DFT results

## PbMgLa2O5 (Immm, No. 71)
rSCAN results
energy of formation: -2.89 eV/atom